| compound | system | method | remark | ¹¹⁵In isotropic hyperfine coupling constant [MHz] | ¹¹⁵In HFCC (smallest-magnitude principal component) [MHz] | intermediate-magnitude principal value of the ¹¹⁵In hyperfine tensor [MHz] | principal value of A(¹¹⁵In) with the largest magnitude [MHz] |
|---|---|---|---|---|---|---|---|
| InGaZnO4 with an amorphous structure | In atom (neighbours O at 2.07, 2.10, 2.13, 2.20, 2.28 and 2.62 Å; nearest metal Zn at 3.02 Å; 5.27 Å from the defect) at an O vacancy (charge +1; the missing O was bonded to 1 In, 1 Ga and 1 Zn; nearest metals Zn at 1.9 Å, Ga at 2.0 Å, In at 2.6 Å, Ga at 2.6 Å and In at 2.9 Å) | LAK on r²SCAN geometries | not checked against measurements; a learned potential made the glass; it may ionize in a larger cell; the isotropic part lacks core polarization; this form is never the stable one in HSE06 | 128 | 125 | 125 | 134 |